DFT results

PBEsol gives IrRhNiAl₃ [#99] (remark: doubtful: the average over energy may be far from the value at the Fermi level itself, and can even change the other way) a near-Fermi-level density of states (DOS, window half-width ≈ 0.4 eV) of 0.385 states/eV per atom.

LDA predicts that B(C) (site 7 of 7) in Si₈C₇Ge [#6] (14.3% B-doped) (remark: doubtful) has a near-Fermi-level density of states (DOS, window half-width ≈ 0.4 eV) of 0.050 states/eV per atom.

PBEsol gives a (010)-oriented surface of PdNiSi₂ [#11] (3.4 Å thick) (remark: doubtful) a near-Fermi-level density of states (DOS, window half-width ≈ 0.2 eV) of 0.536 states/eV per atom.

PBE+D3(BJ) predicts that a 2D slab of germanium(IV) sulfide [#137] (2-layer slab) has an electron affinity (EA) of 4.31 eV.

BLYP predicts that GeCu2O4 [I-42m] has a near-Fermi-level density of states (DOS, window half-width ≈ 0.2 eV) of 0.477 states/eV per atom.

PBE gives a slab cut parallel to the (11-20) plane of Ni₂AsI (with a thickness of about 8 Å, orientation given in the ordered crystal's own axes) a computed band gap Eg of 0.00 eV.

PBEsol predicts that In(Ir) in IrPt₇ [#65] (1 in every 4 substituted) has a near-Fermi-level density of states (DOS, window half-width ≈ 0.4 eV) of 1.363 states/eV per atom.

PBE predicts that neutral V(O) (site 4 of 4) in K₆Si₂O₇ [#14] (supercell size: 30 atoms, reference: pure elements) has a defect formation energy of 5.66 eV.

LDA gives a (11-20)-oriented surface of AlVC₂ [#160] (4.9 Å thick) a work function φ of 4.32 eV.

r2SCAN predicts that a (110)-oriented surface of barium zinc fluoride [#36] (12.1 Å thick) has an electron affinity (EA) of 1.09 eV.

RPBE predicts that a (001)-oriented surface of C54 titanium disilicide [#70] (6.4 Å thick) (remark: doubtful: it includes the strain energy of another functional's geometry) has an E_surf of 1.75 J m⁻².

RPBE predicts that PdNiGeSi [Pmc21] has a near-Fermi-level density of states (DOS, window half-width ≈ 0.2 eV) of 0.246 states/eV per atom.

HSE06@PBE gives a (11-20)-oriented surface of wurtzite gallium(III) phosphide [#186] (3.8 Å thick) a valence band maximum below the vacuum level of 6.29 eV. Experimentally, GaP (F-43m) has an ionisation energy of 6 eV (approximate).

LDA gives a 2D slab of boron arsenide [#187] (3-layer slab) an electron affinity (EA) of 4.39 eV.

HSE06@PBE gives the (0001) surface of Rh2O3 [R-3c] (9.3 Å film) a valence band maximum below the vacuum level of 6.02 eV.

PBE predicts that a slab cut parallel to the (110) plane of titania (thickness t ≈ 10 Å) has a computed band gap Eg of 1.40 eV.

HSE06@PBE gives the (001) surface of GeSi2 [C2/c] (12.9 Å film, hydrogen-capped) a computed minimum direct band gap of 1.393 eV.

revPBE gives a (11-20)-oriented surface of Al₄P₂AsSb [#160] (4.1 Å thick) an electron affinity (EA) of 3.41 eV.

LDA gives a slab cut parallel to the (0001) plane of silicon nitride (thickness t ≈ 7 Å) a computed minimum direct band gap of 1.933 eV.

PBEsol gives ScAlN₂ [#141] an a of 4.351 Å, a c-axis lattice parameter of 8.349 Å, a crystallographic density Dx of 4.201 g/cm3, a mean NN distance of 2.038 Å and a minimum distance between any two atoms of 1.992 Å.

PBE+D3(BJ) predicts that ZnGeBr₆ [#146] has a heat of formation of -0.82 eV atom⁻¹.

PBEsol predicts that a (110)-oriented surface of RuIrZnSn [#99] (4.4 Å thick) has a mean NN distance of 2.600 Å, a slab thickness between the outermost nuclei of 2.935 Å and a minimum distance between any two atoms of 2.527 Å.

r2SCAN gives a (010)-oriented surface of InGaAl₂P₄ [#8] (3.9 Å thick) (remark: doubtful: it includes the strain energy of another functional's geometry) an E_surf of 0.72 J m⁻².

PBE+D4 gives a slab cut parallel to the (11-20) plane of lithium indium sulfide (approximately 8 Å thick, indexed in the ordered unit cell, with Se on the outermost S sites) a computed band gap Eg of 2.20 eV.